Simulation summary

formula	case	method	remark	result
BH2Cl(a) → BHCl(a) + H(a) on the Ir(111) facet	-	harmonic transition-state theory on optB88-vdW//rev-vdW-DF2	the same calculation in rev-vdW-DF2 missed its lab check on barriers; only an estimate, as no saddle converged	base-10 logarithm of the forward reaction rate constant in s⁻¹ at 200 °C 10.3; base-10 logarithm of the forward reaction rate constant in s⁻¹ at 300 °C 10.7; base-10 logarithm of the forward reaction rate constant in s⁻¹ at 400 °C 11.0; log10(k_rev/s⁻¹) at 300 °C, per site at unit coverages 9.7; log10 γ at 300 °C, γ = reaction probability per gas-surface collision 0.0
reaction Hf(CH3NCH2)(N(CH3)2)* → Hf(N(CH3)2)* + CH3NCH2* on Si-terminated HfSi(210) (axes b < c < a)	-	harmonic transition-state theory on RPBE//rev-vdW-DF2	-	base-10 logarithm of the forward reaction rate constant in s⁻¹ at 200 °C -3.0; base-10 logarithm of the forward reaction rate constant in s⁻¹ at 300 °C -0.3; base-10 logarithm of the forward reaction rate constant in s⁻¹ at 400 °C 1.7; log10(k_rev/s⁻¹) at 300 °C, per site at unit coverages 13.1
dissociation of SiHOCH(CH2N(CH3)2)(CH3)* into SiOCH(CH2N(CH3)2)(CH3)* and H* on Cu(111)	-	harmonic transition-state theory on RPBE//rev-vdW-DF2	a lower path, on which other bonds change too, may exist	base-10 logarithm of the forward reaction rate constant in s⁻¹ at 200 °C 8.6; base-10 logarithm of the forward reaction rate constant in s⁻¹ at 300 °C 9.4; base-10 logarithm of the forward reaction rate constant in s⁻¹ at 400 °C 10.0; log10(k_rev/s⁻¹) at 300 °C, per site at unit coverages 10.3
NH2NH(a) → NHNH(a) + H(a) on the Ru(10-15) facet	-	harmonic transition-state theory on optB88-vdW//rev-vdW-DF2	the same calculation in rev-vdW-DF2 missed its lab check on barriers	base-10 logarithm of the forward reaction rate constant in s⁻¹ at 200 °C 6.0; base-10 logarithm of the forward reaction rate constant in s⁻¹ at 300 °C 7.3; base-10 logarithm of the forward reaction rate constant in s⁻¹ at 400 °C 8.2; log10(k_rev/s⁻¹) at 300 °C, per site at unit coverages 1.8
reaction Rh(C2H4)2(acac)* + O* → Rh(C2H4)2* + CH3C(O)2CHC(CH3)O* on Rh(211)	acac: acetylacetonate	harmonic transition-state theory on optB88-vdW//rev-vdW-DF2	the same calculation in rev-vdW-DF2 missed its lab check on barriers; only an estimate, as no saddle converged	log10 of the forward rate constant in site⁻¹ s⁻¹ at 200 °C and unit coverages 6.5; log10 of the forward rate constant in site⁻¹ s⁻¹ at 300 °C and unit coverages 7.8; log10 of the forward rate constant in site⁻¹ s⁻¹ at 400 °C and unit coverages 8.7
the reaction Si2H6* → 2 SiH3* on Mo(111)	-	harmonic transition-state theory on RPBE//rev-vdW-DF2	it probably has a faster way to split	base-10 logarithm of the forward reaction rate constant in s⁻¹ at 200 °C 12.3; base-10 logarithm of the forward reaction rate constant in s⁻¹ at 300 °C 12.3; base-10 logarithm of the forward reaction rate constant in s⁻¹ at 400 °C 12.4; log10(k_rev/s⁻¹) at 300 °C, per site at unit coverages -14.3; log10 γ at 300 °C, γ = reaction probability per gas-surface collision 0.0
the reaction CH3C(N)NC* → CH3CN* + CN* on Al/Co-terminated CoAl(110)	-	harmonic transition-state theory on optB88-vdW//rev-vdW-DF2	the same calculation in rev-vdW-DF2 missed its lab check on barriers; the program warned about an electronic state	base-10 logarithm of the forward reaction rate constant in s⁻¹ at 200 °C 4.7; base-10 logarithm of the forward reaction rate constant in s⁻¹ at 300 °C 6.2; base-10 logarithm of the forward reaction rate constant in s⁻¹ at 400 °C 7.2
the reaction Ti(C6H6)* → Ti* + C6H6* on Si-terminated C49-TiSi2(021) (axes a < c < b)	-	harmonic transition-state theory on rev-vdW-DF2	this method missed its lab check on barriers; only an estimate, as no saddle converged	base-10 logarithm of the forward reaction rate constant in s⁻¹ at 200 °C -9.8; base-10 logarithm of the forward reaction rate constant in s⁻¹ at 300 °C -5.6; base-10 logarithm of the forward reaction rate constant in s⁻¹ at 400 °C -2.7; log10(k_rev/s⁻¹) at 300 °C, per site at unit coverages 7.9
reaction Ni(CH3CH(CH3)NC(CH2)NCH(CH3)CH3)(iPr-amd)* → Ni(iPr-amd)* + CH3CH(CH3)NC(CH2)NCH(CH3)CH3* on Ni/Si-terminated NiSi(111)	iPr-amd: N,N'-diisopropylacetamidinate	harmonic transition-state theory on RPBE//rev-vdW-DF2	the barrier may be far too high, as the path may not begin at the reactant's lowest pose	base-10 logarithm of the forward reaction rate constant in s⁻¹ at 200 °C 11.4; base-10 logarithm of the forward reaction rate constant in s⁻¹ at 300 °C 11.9; base-10 logarithm of the forward reaction rate constant in s⁻¹ at 400 °C 12.2; log10(k_rev/s⁻¹) at 300 °C, per site at unit coverages -7.7
*CH3C(CH3)O → *CH3CCH3 + *O on Al3Ti(110) (Al-terminated)	-	harmonic transition-state theory on optB88-vdW//rev-vdW-DF2	the same calculation in rev-vdW-DF2 missed its lab check on barriers	base-10 logarithm of the forward reaction rate constant in s⁻¹ at 200 °C 12.1; base-10 logarithm of the forward reaction rate constant in s⁻¹ at 300 °C 12.3; base-10 logarithm of the forward reaction rate constant in s⁻¹ at 400 °C 12.5; log10(k_rev/s⁻¹) at 300 °C, per site at unit coverages 0.8; log10 γ at 300 °C, γ = reaction probability per gas-surface collision 0.0
reaction Pt(CH3)2(cod)* → Pt(CH2)(CH3)(cod)* + H* on Si-terminated PtSi(011) (axes b < a < c)	cod: 1,5-cyclooctadiene	harmonic transition-state theory on rev-vdW-DF2	this method missed its lab check on barriers; it probably has a faster way to split	base-10 logarithm of the forward reaction rate constant in s⁻¹ at 200 °C 0.9; base-10 logarithm of the forward reaction rate constant in s⁻¹ at 300 °C 3.0; base-10 logarithm of the forward reaction rate constant in s⁻¹ at 400 °C 4.5; log10(k_rev/s⁻¹) at 300 °C, per site at unit coverages -3.9; log10 γ at 300 °C, γ = reaction probability per gas-surface collision 0.0
reaction Sc(acac)* → Sc(CH3C(O)CHC(CH2)O)* + H* on Sc/Si-terminated ScSi(010) (axes c < a < b)	acac: acetylacetonate	harmonic transition-state theory on r²SCAN+rVV10//rev-vdW-DF2	the same calculation in rev-vdW-DF2 missed its lab check on barriers; the program warned about an electronic state; the barrier may be too low, as DFT didn't follow the whole path	base-10 logarithm of the forward reaction rate constant in s⁻¹ at 200 °C 4.3; base-10 logarithm of the forward reaction rate constant in s⁻¹ at 300 °C 5.7; base-10 logarithm of the forward reaction rate constant in s⁻¹ at 400 °C 6.8; log10(k_rev/s⁻¹) at 300 °C, per site at unit coverages 7.6
the reaction MoOCl4* + H* → MoOCl3* + HCl* on Si-terminated Mo3Si(110)	-	harmonic transition-state theory on r²SCAN+rVV10//rev-vdW-DF2	the same calculation in rev-vdW-DF2 missed its lab check on barriers; the saddle is only one stage's, and another may be higher; DFT didn't follow the whole path	log10 of the forward rate constant in site⁻¹ s⁻¹ at 200 °C and unit coverages 3.1; log10 of the forward rate constant in site⁻¹ s⁻¹ at 300 °C and unit coverages 5.1; log10 of the forward rate constant in site⁻¹ s⁻¹ at 400 °C and unit coverages 6.5; log10(k_rev/s⁻¹) at 300 °C, per site at unit coverages 7.7
the reaction HCl* → Cl* + H* on Mo/N-terminated β-Mo2N(001)	-	harmonic transition-state theory on RPBE//rev-vdW-DF2	-	base-10 logarithm of the forward reaction rate constant in s⁻¹ at 200 °C 11.7; base-10 logarithm of the forward reaction rate constant in s⁻¹ at 300 °C 11.7; base-10 logarithm of the forward reaction rate constant in s⁻¹ at 400 °C 11.7; log10(k_rev/s⁻¹) at 300 °C, per site at unit coverages -3.3; log10 γ at 300 °C, γ = reaction probability per gas-surface collision -3.0
the reaction C2H2* → CHC* + H* on Si-terminated tetragonal WSi2(112)	-	harmonic transition-state theory on rev-vdW-DF2	this method missed its lab check on barriers	base-10 logarithm of the forward reaction rate constant in s⁻¹ at 200 °C 5.0; base-10 logarithm of the forward reaction rate constant in s⁻¹ at 300 °C 6.5; base-10 logarithm of the forward reaction rate constant in s⁻¹ at 400 °C 7.5; log10(k_rev/s⁻¹) at 300 °C, per site at unit coverages 2.4; log10 γ at 300 °C, γ = reaction probability per gas-surface collision 0.0
cleavage of oxygen from surface-bound CH3CCHC(CH2)O, with CH3CCHCCH2 and O both staying adsorbed, on θ-CuAl2(001) terminated by aluminum	-	harmonic transition-state theory on RPBE//rev-vdW-DF2	-	base-10 logarithm of the forward reaction rate constant in s⁻¹ at 200 °C 3.8; base-10 logarithm of the forward reaction rate constant in s⁻¹ at 300 °C 5.6; base-10 logarithm of the forward reaction rate constant in s⁻¹ at 400 °C 6.9; log10(k_rev/s⁻¹) at 300 °C, per site at unit coverages -7.4